| compound | space group | system | functional | remark | result |
|---|---|---|---|---|---|
| fourth intermediate in the aqueous cleavage of the Si-N bond of Si(NH2)2(OH)-NHSiH3 (a cluster model of silicon nitride) by acid hydrolysis with H3O⁺ | - | 3 further explicit waters, etchant at 1 mol/L, associative path; at this point: adduct | ωB97M-V/SMD//B3LYP-D4 | - | Wiberg bond order (WBO) of the silicon–nitrogen bond to the leaving group 0.43; IAO charge on the central Si atom 1.78 e; intrinsic atomic orbital (IAO) charge of the departing nitrogen -0.93 e |
| amorphous In-Ga oxide (In:Ga = 1:1) | - | In atom (with a share of the trapped electrons; neighbours O at 2.07, 2.17, 2.26 and 2.37 Å; nearest metal Ga at 2.65 Å; 1.45 Å from the defect) at an O vacancy (charge 0; the missing O was bonded to 1 In and 3 Ga; nearest metals In at 1.5 Å, Ga at 1.6 Å, Ga at 2.7 Å, Ga at 2.7 Å and Ga at 3.1 Å) | r²SCAN | not checked against measurements; a learned potential made the glass; includes a lasting rearrangement of the glass; with the core hole its sign may differ | initial-state contribution to the In 1s binding energy shift from the average over In atoms in the defect-free film 0.09 eV; initial-state contribution to the In 1s binding energy shift, referenced to the same atom with no defect present -0.07 eV |
| IrSi | Pnma | free-standing 0.74 nm diameter [010] nanowire, 10 atoms per repeat, as Ir5Si5 | r²SCAN | magnetic here, unlike the bulk, perhaps spuriously; functionals differ widely on its moments; its moments gain little, and may vanish with more k-points | highest atom-resolved magnetic moment 0.34 μB; lowest site magnetic moment (largest moment taken as positive) -0.03 μB; sum of local magnetic moments per 10-atom cell 0.63 μB |
| cubic Ir | Fm-3m | Ir-site Ag impurity at the 60° dislocation (b = 1/2⟨110⟩), 1/2⟨110⟩(111) slip system, dislocation line along ⟨110⟩, one defect every 8.1 Å along the dislocation | GGA-PBEsol | - | shortest interatomic distance to Ag at the core 2.67 Å; Löwdin charge on Ag at the dislocation core 0.48 e; distance r from the core center, most stable site 4.2 Å; excess Voronoi volume of the lowest-energy site, evaluated in the undecorated dislocation core 8.2 % |
| CuAu-I ordered In0.5Ga0.5As | P-4m2 | manganese hopping between interstitial positions, an ordered alloy, path: the lowest for long-range travel within one plane, charge +2 | GGA-PBEsol | not checked against measurements | migration energy 0.67 eV; pressure derivative of the migration barrier, dE_m/dP 3.5 Å³; slope of migration energy vs. tensile biaxial strain in the (001) plane -14 meV/%; lower limit over orientations of the change in hopping barrier per unit tensile strain, uniaxially stressed along [100] of the tetragonal cell -16 meV/%; maximum strain derivative of the migration barrier over orientations, for tensile strain under uniaxial stress along [100] of the tetragonal cell 3 meV/% |
| bare Cu(111) | - | C atom (in C3H9Si; bonded to 3 H and Si; one of 3 alike) of the adsorbed product of the step SiMe3(NMe2) → SiMe3* + NMe2*, coverage 1.14 per nm² | RPBE ΔSCF on r2SCAN+rVV10 geometries | not checked against measurements; the product may have lower forms | C 1s BE shift from C attached to 3 H and one Si in TMSDMA vapor, after addition of the adsorbate-free substrate's work function -1.36 eV |
| PdF4 | Fdd2 | - | rev-vdW-DF2 | not checked against measurements; counts from a falsely ferromagnetic state of an element | formation free energy at 200 °C including harmonic vibrational contributions, with solid Pd and F2 gas at 1 bar as reference states -0.916 eV atom⁻¹; formation free energy at 300 °C including harmonic vibrational contributions, with solid Pd and F2 gas at 1 bar as reference states -0.852 eV atom⁻¹; formation free energy at 400 °C including harmonic vibrational contributions, with solid Pd and F2 gas at 1 bar as reference states -0.788 eV atom⁻¹ |
| diamond cubic Si | - | hydrogen–carbon defect pair (H_{i}–C_{Si}), most stable geometry for each charge state | DD-r2SCAN | - | relaxation volume in charge state +1 with the Fermi level at the valence band maximum -9.9 Å³; trace of the relaxation volume tensor for q = +1, E_F at the CBM -12.6 Å³; strain derivative of the defect formation energy, dE_f/dε, for biaxial tension in the (001) plane, q = +1, E_F at the VBM 78 meV/%; dE_f/dε for uniaxial stress ∥ [110] (ε > 0 in tension, q = +1, E_F = E_VBM, min. over orientations) -5 meV/%; strain coefficient of the formation energy (tension positive) for uniaxial loading along [110] with free lateral relaxation, most positive over orientations, charge +1, Fermi level at E_V 77 meV/% |